CsKAg4Cl4IBr [Pm]
functional: GGA-PBEsol
remark: doubtful
hole effective mass m_h* harmonically averaged over directions: 2.277 m0

GaTeCl [Pnnm], sheet, 1L nanosheet
functional: PBE+D3(BJ)
hole effective mass m_h* harmonically averaged over directions: 0.324 m0

Mg2CaP2O8 [R3m]
functional: GGA-PBEsol
remark: doubtful
hole effective mass m_h* harmonically averaged over directions: 2.482 m0

Pb3STe2 [I4/mmm]
functional: GGA-PBE
remark: doubtful: the gap is so narrow that the bands may be inverted
hole effective mass m_h* harmonically averaged over directions: 0.126 m0

Sr4H7F [P-43m]
functional: r²SCAN
hole effective mass m_h* harmonically averaged over directions: 0.477 m0
modulus of rigidity (Hill average): 27.92 GPa
Hill-averaged Young's modulus: 68.32 GPa
ω_max(Γ) of the simulation cell: 1022 cm^-1
mixing enthalpy with respect to Fm-3m SrF2 and Fm-3m SrH2: -0.078 meV atom⁻¹
Hill-averaged Poisson ratio: 0.223

Th2SiGeO8 [I-4m2]
functional: r²SCAN+D3(BJ)
hole effective mass m_h* harmonically averaged over directions: 1.414 m0
ω_max(Γ) of the simulation cell: 901.2 cm^-1
mixing enthalpy with respect to I41/amd ThSiO4 and I41/amd ThGeO4: 4.817 meV atom⁻¹

W3S4Se2 [Cm], sheet, 2-layer stack
functional: LDA
hole effective mass m_h* harmonically averaged over directions: 0.967 m0

Sb4S3Se3 [P2/m], sheet, 2 layers
functional: LDA
hole effective mass m_h* harmonically averaged over directions: 0.347 m0